Simulation summary

AgPt₂Hf (space group Pmmn); r²SCAN; theoretical density 16.86 g cm⁻³; energy relative to the most stable decomposition products 65 meV per atom; cohesive energy 5.97 eV/atom; total DOS at the Fermi energy 0.37 per eV per atom
Ca4HgSe5 (space group R3m); r2SCAN+rVV10; theoretical density 3.73 g cm⁻³; energy relative to the most stable decomposition products 303 meV per atom; cohesive energy 3.93 eV/atom
sulvanite-type copper tantalum sulfide; r2SCAN+rVV10; theoretical density 5.13 g cm⁻³; energy relative to the most stable decomposition products -39 meV per atom; cohesive energy 4.83 eV/atom
portlandite (calcium dihydroxide); r2SCAN+rVV10; theoretical density 2.34 g cm⁻³; energy relative to the most stable decomposition products -40 meV per atom; cohesive energy 4.57 eV/atom; vs lab value: density = 2.23 g/cm³ (portlandite, given as specific gravity), cohesive energy = 2097.9 kJ/mol (298 K, standard enthalpy of atomisation)
4H-NbSe2 (space group P-6m2); r2SCAN+rVV10; theoretical density 6.20 g cm⁻³; energy relative to the most stable decomposition products -47 meV per atom; cohesive energy 5.07 eV/atom; total DOS at the Fermi energy 0.34 per eV per atom; vs lab value: density = 6.28 g/cm³ (layered hexagonal)
AuLi₈ (space group I4/mmm); GGA-PBEsol; theoretical density 2.66 g cm⁻³; energy relative to the most stable decomposition products 9 meV per atom; total DOS at the Fermi energy 0.42 per eV per atom
orthorhombic barium silicide; r2SCAN+rVV10; theoretical density 3.70 g cm⁻³; energy relative to the most stable decomposition products -20 meV per atom; cohesive energy 4.42 eV/atom; vs lab value: density = 3.68 g/cm³ (orthorhombic BaSi2 type)
MnRb₂H₆ (space group Fm-3m); r2SCAN+rVV10; theoretical density 2.57 g cm⁻³; energy relative to the most stable decomposition products -35 meV per atom; cohesive energy 2.35 eV/atom
N-Nb2O5 (space group C2/m); r²SCAN; theoretical density 4.46 g cm⁻³; energy relative to the most stable decomposition products -71 meV per atom; cohesive energy 6.75 eV/atom; vs lab value: Nb2O5 (monoclinic): density = 4.6 g/cm³; Nb2O5 (phase not stated): cohesive energy = 6.85 eV per atom (atomization enthalpy at 298 K, from measured heats, thermochemical cycle)
MgV4O10 (space group P-1); r2SCAN+U; theoretical density 3.40 g cm⁻³; energy relative to the most stable decomposition products 52 meV per atom
Nd₅TlSe₄ (space group I4/m); r2SCAN+rVV10; theoretical density 7.46 g cm⁻³; energy relative to the most stable decomposition products 3 meV per atom; total DOS at the Fermi energy 0.36 per eV per atom
MoTaB (space group P4/mbm); r²SCAN; theoretical density 12.37 g cm⁻³; energy relative to the most stable decomposition products 145 meV per atom; cohesive energy 7.09 eV/atom; total DOS at the Fermi energy 0.36 per eV per atom